First-principles data

At the HSE level, Pb4SSe2Te (R3m) (at 6 GPa) shows a lowest optical phonon at the zone centre (negative if imaginary) of 44.73 cm⁻¹.